Computed values

RPBE gives Zn at the fcc Rh Σ9 (221)[1-10] symmetric tilt GB (solute concentration at the boundary of 1 atom/0.87 nm²) (remark: the same calculation in r2SCAN missed its lab check) a segregation energy from a substitutional site in bulk Rh (negative if bound) (most stable site) of -0.11 eV.